{"formula": "Pb2FeTaO6", "sg": "I4/m", "xc": "rMS-RPBEl", "remark": "not the ground state", "magnetization M [μB/atom]": 0.50}
{"formula": "tetragonal HfZr3VN5", "sg": "#107", "case": "(110) surface plane, film thickness 6.7 Å", "xc": "HSE06 hybrid DFT", "remark": "not the ground state", "electron work function [eV]": 2.14}
{"formula": "monoclinic Zr3SSe3Te2", "sg": "#8", "xc": "rev-vdW-DF2", "ΔEf [eV per atom]": -1.26}
{"formula": "tetragonal Ni5Ga2Sb", "sg": "#139", "case": "(100) surface plane, film thickness 9.3 Å", "xc": "rev-vdW-DF2", "electron work function [eV]": 4.89}
{"formula": "monoclinic Mn2VS4", "sg": "#12", "case": "(001) surface plane, film thickness 10.4 Å", "xc": "DFT (PBEsol)", "computed band gap Eg [eV]": 0.00}
{"formula": "hexagonal TiCrAs", "sg": "#189", "case": "neutral Cr antisite on the As site (next to 3 Cr and 6 Ti), periodic cell with 27 atoms", "xc": "SOGGA", "D(E) averaged from about 0.4 eV below to about 0.4 eV above EF [states/eV per atom]": 0.681}
{"formula": "Cu4TiTe4", "sg": "I-42m", "case": "P substituting for Te, 1 in 16", "xc": "r2SCAN+rVV10", "substitutional energy [eV]": 0.58}
{"formula": "orthorhombic SiGe", "sg": "#58", "case": "(001) surface plane, d_slab = 7.9 Å, hydrogen termination", "xc": "HSE06 hybrid DFT", "computed band gap Eg [eV]": 1.88, "experiment": "Si0.5Ge0.5 (alloy, amorphous): optical gap = 1.45 eV (film, hydrogenated a-Si,Ge:H, about 50 at.% Ge, glow discharge, Tauc plot)"}
{"formula": "rock-salt YSb", "sg": "#225", "xc": "HSE06 hybrid DFT", "computed band gap Eg [eV]": 0.00}
{"formula": "monoclinic BaSr2Mn2Si4O14", "sg": "#5", "case": "neutral Si-site vacancy (site 2 of 2), periodic cell with 46 atoms", "xc": "PBEsol+DMFT", "largest lasting magnetic moment of any d shell in the paramagnetic regime [Bohr magnetons]": 3.913, "highest instantaneous on-site magnetic moment of the d electrons [Bohr magnetons]": 4.001}
{"formula": "trigonal TaNbW4", "sg": "#164", "case": "Pb atom occupying a Ta lattice site, 1 out of 6", "xc": "optB88-vdW", "D(E) averaged from about 0.4 eV below to about 0.4 eV above EF [states/eV per atom]": 0.519}
{"formula": "In5GaP5Sb", "sg": "Pmm2", "case": "neutral In vacancy (site 5 of 5), 24-atom cell", "xc": "r2SCAN meta-GGA", "average outward displacement of the defect's nearest neighbors [Å]": -0.097, "maximum host-atom displacement [Å]": 0.171}
{"formula": "tetragonal TiNbMnRu", "sg": "#99", "xc": "MVS", "D(E) averaged from about 0.2 eV below to about 0.2 eV above EF [states/eV per atom]": 0.260}
{"formula": "NiBiSe", "sg": "P213", "xc": "r2SCAN+rVV10", "D(E) averaged from about 0.4 eV below to about 0.4 eV above EF [states/eV per atom]": 0.473}
{"formula": "monoclinic Ni3Si4", "sg": "#12", "case": "(001) surface plane, film thickness 13.5 Å", "xc": "DFT (PBEsol)", "D(E) averaged from about 0.2 eV below to about 0.2 eV above EF [states/eV per atom]": 0.326}
{"formula": "tetragonal Ge2Si5C", "sg": "#82", "xc": "PET-MAD-S 1.6 (machine-learned potential)", "GH [GPa]": 69.13, "Hill-averaged Young's modulus [GPa]": 169.3, "stiffness matrix element C11 [GPa]": 170.0, "stiffness matrix element C12 [GPa]": 65.64, "stiffness matrix element C13 [GPa]": 70.29, "stiffness matrix element C33 [GPa]": 168.8}
{"formula": "Zn2Si2As3Sb", "sg": "C2", "xc": "evGW0@r2SCAN", "computed widest DOS gap near the Fermi level EF [eV]": 1.201, "computed HOMO-LUMO gap [eV]": 1.201}
{"formula": "Fe", "sg": "Fm-3m", "case": "(111) surface, 9.8 Å film", "xc": "rMS-RPBEl", "remark": "doubtful", "surface energy [J/m²]": 2.35, "experiment": "Fe (Im-3m): mean surface energy = 2.1 J/m² (generally measured just below the melting point)"}
{"formula": "orthorhombic CsHg2TlSe4", "sg": "#23", "xc": "vdW-DF2", "remark": "doubtful: it includes the strain energy of another functional's geometry", "ΔEf [eV per atom]": -0.41}
{"formula": "MnGa4", "sg": "R-3m", "case": "Ru substituting for Mn, 1 in 6", "xc": "r2SCAN meta-GGA", "substitutional energy [eV]": -0.44}
{"formula": "tetragonal Au5Ag4Zn4", "sg": "#87", "xc": "PET-OMat-S (machine-learned potential)", "B0 [GPa]": 104}
{"formula": "tetragonal Hf3TiPd2", "sg": "#99", "case": "(110) surface plane, film thickness 9.1 Å", "xc": "HSE06 hybrid DFT", "computed band gap Eg [eV]": 0.00}
{"formula": "trigonal Mg2Ge", "sg": "#157", "case": "Pb atom occupying a Mg lattice site (4-fold site), 1 out of 18", "xc": "r2SCAN meta-GGA", "D(E) averaged from about 0.4 eV below to about 0.4 eV above EF [states/eV per atom]": 0.248}
{"formula": "orthorhombic V2TiO5", "sg": "#63", "xc": "DFT (PBEsol)", "magnetization M [μB/atom]": 0.50}
{"formula": "tetragonal Sc3PdNi2", "sg": "#123", "case": "(110) surface plane, film thickness 6.7 Å", "xc": "DFT (PBEsol)", "D(E) averaged from about 0.2 eV below to about 0.2 eV above EF [states/eV per atom]": 0.728}
{"formula": "tetragonal Pb3Sn2SeTe4", "sg": "#139", "case": "(110) surface plane, film thickness 6.3 Å", "xc": "HSE06 hybrid DFT", "CBM depth below vacuum [eV]": 3.33}
{"formula": "hexagonal ScPt3Al2", "sg": "#194", "case": "(10-10) surface plane, film thickness 11.1 Å", "xc": "HSE06 hybrid DFT", "D(E) averaged from about 0.2 eV below to about 0.2 eV above EF [states/eV per atom]": 0.427}
{"formula": "elpasolite-type K2LiFeF6", "sg": "Fm-3m", "case": "neutral Fe vacancy, 40-atom cell", "xc": "DFT (PBEsol)", "net μ_spin per cell [Bohr magnetons]": 12, "highest spin moment of any atom [Bohr magnetons]": 3.134}
{"formula": "MgCdZn6O8", "sg": "P3m1", "case": "neutral O vacancy (site 4 of 4), 32-atom cell, from the pure elements", "xc": "r2SCAN+rVV10", "remark": "doubtful: it includes the strain energy of another functional's geometry", "formation enthalpy [eV]": 3.78}
{"formula": "tetragonal Zr2TiO6", "sg": "#136", "case": "(100) surface plane, film thickness 7.1 Å", "xc": "r2SCAN-L", "VBM depth below vacuum [eV]": 7.42}
{"formula": "rhombohedral InAl3P2Sb2", "sg": "#160", "xc": "DFT (PBEsol)", "mean atomic volume [Å3/atom]": 25.8}
{"formula": "cubic RhZn", "sg": "#221", "xc": "BLYP", "D(E) averaged from about 0.2 eV below to about 0.2 eV above EF [states/eV per atom]": 0.639, "Fermi-surface average of vF [10⁵ m/s]": 5.523}